PET-OMat-S (machine-learned potential) gives InAl2NP2 (P3m1) (at 16 GPa) a mean lattice thermal conductivity at 300 K of 18.98 W/(m K), a lattice thermal conductivity across the c axis at 300 K of 23.16 W/(m K), a lattice thermal conductivity along the c axis at 300 K of 10.61 W/(m K) and a mean lattice thermal conductivity at 300 K with a single isotope of each element of 19.00 W/(m K).
DFT (LDA) predicts that CdIn4O8Zn (R3m) (remark: doubtful: it includes the strain energy of another functional's geometry) has an energy of formation of -1.7 eV per atom.
DFT-r2SCAN predicts that AlInO6Y2 (Cm) has a volume of 13 Å³ per atom.
DFT-PBEsol predicts that AuCaO2 (C2/m) has a static permittivity of 18.
DFT-PBEsol gives AsAuSn (R3m) (remark: doubtful) a mean electronic relative permittivity of 13.04 and a long-wavelength refractive index (mean over directions) of 3.611.
DFT-PBEsol gives AgIr7 (P4/mmm) (remark: without LO-TO splitting) a top optical phonon of 207 cm⁻¹.
DFT-HSE06 predicts that Cl6KLiPd (P312) (-0.8% equibiaxial strain in (11-20)) has a calculated band gap of 2.7 eV.
DFT-HSE06 predicts that RhTa (Cmcm) has a volume of 16 Å³ per atom.
DFT-HSE06 gives PdPtRuTa (Pmmm) a volume of 15 Å³ per atom.
DFT-PBEsol predicts that CdMg3S2Te2 (Pm) (+1.5% biaxial strain in the (001) plane) has a lowest optical phonon at the zone centre (negative if imaginary) of 39.03 cm⁻¹.
PET-OMat-S (machine-learned potential) predicts that CoIrMo2Ru2Si6 (Fmm2) has a bulk modulus of 194 GPa.
DFT-PBEsol predicts that AgAsO2 (P21/m) has a mean distance from Ag to its 2 nearest neighbours of 2.119 Å.
PET-OMat-S (machine-learned potential) gives K2N2Si (I4/mmm) (remark: doubtful: the cell isn't fully relaxed) a volume of 22 Å³ per atom.
DFT-r2SCAN gives CdMgSeTe (I212121) a hole mass (harmonic mean over directions) of 0.384 m_e, a shear modulus (Hill average) of 15.04 GPa, a Young's modulus (Hill average) of 40.54 GPa, a Poisson's ratio (Hill average) of 0.347 and a longitudinal speed of sound in a polycrystal of 3.731 km/s.
DFT-r2SCAN predicts that CdHgMg2Se4 (Pm) (+0.5% equibiaxial strain in (100)) has a lowest optical phonon at the zone centre (negative if imaginary) of 20.37 cm⁻¹.
DFT (LDA) gives Ti3W2 (R-3m) a density of states within about 0.2 eV of the Fermi level of 1.229 states/eV per atom.
DFT-r2SCAN gives ZnIr2Sn2 (P-3m1) a density of 12.62 g/cm³, a mean distance to the nearest neighbour of 2.683 Å, a lattice constant a of 4.361 Å, a lattice constant c of 5.490 Å and a mean distance from the Zn site to its 6 nearest neighbours of 2.680 Å.
SCAN predicts that SbSnTe3 (P21/m) (fixed GeSbTe3 cell) (remark: doubtful) has a density of states within about 0.2 eV of the Fermi level of 0.416 states/eV per atom.
DFT-PBEsol gives C2In2V3Zr (P3m1) a lowest optical phonon at the zone centre (negative if imaginary) of 66.22 cm⁻¹, a resistivity from phonons at 300 K (in the basal plane) of 55.28 μΩ cm, a resistivity from phonons at 300 K (along c) of 119.9 μΩ cm, an electron-phonon coupling constant λ of 0.461 and an electrons' mean free path at 300 K of 3.824 nm.
DFT-HSE06 predicts that AlBaGeIn2 (Imm2) has a calculated band gap of 0.0 eV.
HISS gives InGaAsP (P-4m2) (-0.75% uniaxial strain along [001]) a lowest optical phonon at the zone centre (negative if imaginary) of 58.86 cm⁻¹.
DFT-PBEsol gives FeMnNb4Ta4 (Cmmm) (+2.4% strain along [010], no Poisson relaxation) a density of states within about 0.2 eV of the Fermi level of 0.778 states/eV per atom and a uniaxial stress, positive in tension of 7.511 GPa.
DFT-PBEsol gives OSbTe (I4/mmm) (remark: doubtful: two programs disagree under PBEsol) a lowest optical phonon at the zone centre (negative if imaginary) of -78.27 cm⁻¹.
DFT-r2SCAN gives BaSrCaAs2 (Cmc21) a volume of 34 Å³ per atom.
WC predicts that CsPZn (P63/mmc) has a volume of 27 Å³ per atom.
DFT-r2SCAN predicts that IrPt (P4/mmm) has a density of states within about 0.2 eV of the Fermi level of 1.352 states/eV per atom, a Drude plasma energy (mean over directions) of 8.811 eV, a Drude plasma energy (in the basal plane) of 8.601 eV, a Drude plasma energy (along c) of 9.216 eV, a resistivity times mean free path, ρλ (mean over directions) of 3.938 10⁻¹⁶ Ω m² and a resistivity times mean free path, ρλ (in the basal plane) of 4.179 10⁻¹⁶ Ω m².
DFT-PBEsol gives Cd3S2Te (Imm2) a lowest optical phonon at the zone centre (negative if imaginary) of 39.73 cm⁻¹, a mean lattice thermal conductivity at 300 K of 5.303 W/(m K) and a mean lattice thermal conductivity at 300 K with a single isotope of each element of 5.409 W/(m K).
DFT-r2SCAN gives GeSi7C2 (R3m) (-3% biaxial strain in the (0001) plane) (remark: without LO-TO splitting) a top optical phonon of 760 cm⁻¹.
DFT-HSE06 gives TaRhSn (F-43m) (+3% biaxial strain in the (001) plane) a calculated smallest direct gap of 1.702 eV.
DFT-PBEsol gives B2CaPt3 (P6/mmm) a calculated band gap of 0.0 eV.
PET-MAD-S 1.6 (machine-learned potential) predicts that InPt2W (P4/mmm) has a shear modulus (Hill average) of 60.39 GPa, a Young's modulus (Hill average) of 163.0 GPa, an elastic constant C11 of 277.5 GPa, an elastic constant C12 of 149.2 GPa, an elastic constant C13 of 122.7 GPa and an elastic constant C33 of 279.3 GPa.
DFT (LDA) gives IrNbP (P-62m) a density of states within about 0.2 eV of the Fermi level of 0.689 states/eV per atom.